Lead replacing scandium in wolframite-type ScTaO4 (1 in 4) was studied in HSE06, where its theoretical widest gap near the Fermi level equals 2.758 eV and its theoretical gap between filled and empty levels equals 0.000 eV.
A neutral ruthenium-on-aluminum antisite defect (8-fold site) in Ru2CoAl3 (P4/nmm, no. 129) (24-atom cell, from the pure elements) was studied in HSE06 (remark: doubtful: it includes the strain energy of another functional's geometry), where its defect formation energy equals 1.29 eV.
Within PBEsol, Y3Fe4B4C3 (I4/mmm, no. 139) is found to have an energy of formation of -0.40 eV/atom.
The (110) facet of Ti2V2Mn (I4/mmm, no. 139) (8.5 Å film) was studied in HISS, where its work function equals 4.85 eV.
Within PBEsol, a neutral manganese vacancy defect in CaMg2MnSe4 (Fmmm, no. 69) (32-atom cell, from the pure elements) is found to have a defect formation energy of 0.94 eV.
A neutral chromium-on-magnesium antisite defect in MgScCrS4 (Imma, no. 74) (28-atom cell) was studied in r2SCAN, where its mean outward shift of the defect site's first shell of neighbours equals -0.057 Å and its largest shift of a host atom equals 0.089 Å.
A neutral silicon-on-germanium antisite defect (site 3 of 6) in SnGe3Si (Imm2, no. 44) (30-atom cell, from the pure elements) was studied in MACE-MPA-0 (machine-learned potential), where its defect formation energy equals 0.11 eV.
Within optB86b-vdW, a neutral Ta vacancy in TaBSe (R-3m) (24-atom cell) is found to have a density of states within about 0.4 eV of the Fermi level of 0.316 states/eV per atom.
The (100) facet of V2AuS4 (Imm2, no. 44) (6.3 Å film) was studied in WC (remark: doubtful: it includes the strain energy of another functional's geometry), where its surface energy equals 1.16 J/m2.
Within PBEsol, a neutral nitrogen interstitial defect in Sr2Mg2SiGe (P4mm, no. 99) (24-atom cell) is found to have a density of states within about 0.4 eV of the Fermi level of 0.251 states/eV per atom.
Within AM05, Pb substituting for Mg (13-fold site) in Mg2Ga (P-62m) (1 in 18) (remark: doubtful: it includes the strain energy of another functional's geometry) is found to have a substitution energy of 0.54 eV.
Within DD-RSH-CAM, Sr substituting for Lu in fergusonite LuNbO4 (C2/c) (1 in 4) is found to have a theoretical widest gap near the Fermi level of 4.830 eV, a theoretical gap between filled and empty levels of 1.020 eV, a net spin moment of the cell of 1 μB and a largest spin moment on one atom of 0.396 μB.
Within r2SCAN, the (010) facet of Ba3SiI2 (Fddd, no. 70) (3.5 Å film) is found to have an ionization energy of 2.55 eV.
Within r²SCAN+D3(BJ), a neutral arsenic vacancy defect (6-fold site) in TaAs2 (C2/m, no. 12) (36-atom cell, Ta-rich) is found to have a defect formation energy of 2.23 eV.
Within optB88-vdW, a (11-20) slab of LaYCu2Si2 (about 8 Å thick (on the ordered crystal's own axes), with Ag for the outermost Cu) is found to have a work function of 3.82 eV.
A neutral rhodium vacancy defect in HfRh2Ga (I4/mmm, no. 139) (32-atom cell, from the pure elements) was studied in HSE06 (remark: doubtful: it includes the strain energy of another functional's geometry), where its defect formation energy equals 2.79 eV.
FeCl4 (Cmmm, no. 65) was studied in HSE06, where its theoretical widest gap near the Fermi level equals 0.835 eV, its theoretical gap between filled and empty levels equals 0.000 eV and its largest spin moment on one atom equals 3.610 μB.
Within r2SCAN, the (001) facet of Cu2InSn (Pmmn, no. 59) (7.1 Å film) is found to have a surface energy of 0.89 J/m2.
Within PBEsol+DMFT, D022 TiAl3 is found to have a largest lasting moment of a d shell in the paramagnet of 0.132 μB and a largest instantaneous moment of a d shell of 1.668 μB.
The (110) surface of HfO2 (Pca21) (7.2 Å film) was studied in PET-OMAD-S+D3(BJ) (machine-learned potential), where its surface energy equals 2.07 J/m2.
Within r²SCAN+SOC, antimony replacing silicon in Co2AlSi2 (P-3m1, no. 164) (1 in 18) (remark: doubtful: it includes the strain energy of another functional's geometry) is found to have a substitution energy of 1.74 eV.
Cu2CdSnSTe3 (Cm) was studied in r2SCAN, where its lattice constant a equals 8.594 Å, its lattice constant b equals 8.616 Å and its lattice constant c equals 7.339 Å.
The (010) facet of Pb4SnSe4Te (Cm, no. 8) (6.5 Å film) was studied in HSE12s, where its ionization energy equals 4.75 eV.
A neutral vanadium vacancy defect in SbVO4 (I4_1md, no. 109) (24-atom cell, from the pure elements) was studied in HSE06 (remark: doubtful: it includes the strain energy of another functional's geometry), where its defect formation energy equals 8.66 eV.
Within PET-OMAD-S (machine-learned potential), a neutral platinum vacancy defect (site 2 of 3) in La2Pt4GeSi3 (P-4m2, no. 115) (30-atom cell, from the pure elements) is found to have a defect formation energy of 2.10 eV.
Within vdW-DF-cx, the (110) facet of ScPd6Ga2 (C2/m, no. 12) (7.7 Å film) is found to have a theoretical band gap of 0.00 eV.
MgHg2Hf3Ti3Ag3 (Cmm2) was studied in PBEsol, where its bulk modulus equals 108 GPa.
The (100) facet of BeCd3S4 (I-42m, no. 121) (11.2 Å film) was studied in HSE06, where its surface energy equals 1.07 J/m2.
The (010) facet of TaRh2 (Cmcm, no. 63) (11.9 Å film) was studied in r2SCAN, where its density of states within about 0.2 eV of the Fermi level equals 0.714 states/eV per atom.
Within DD-RSH-CAM, gadolinium replacing lanthanum in Na2LaO6I (R-3, no. 148) (1 in 7) is found to have a theoretical widest gap near the Fermi level of 6.538 eV, a theoretical gap between filled and empty levels of 6.538 eV, a net spin moment of the cell of 7 μB and a largest spin moment on one atom of 6.981 μB.
The (100) facet of Co2NiAl (I-4m2, no. 119) (7.3 Å film) was studied in LDA, where its net moment equals 0.63 μB/atom.
Within r2SCAN, the (010) facet of Pd5NiGeSi2 (Amm2, no. 38) (22.5 Å film) is found to have a work function of 4.64 eV.